GGA-PBEsol gives La2Pt2SbP (space group P3m1) a density of states within about 0.4 eV of the Fermi energy of 0.409 states/eV per atom.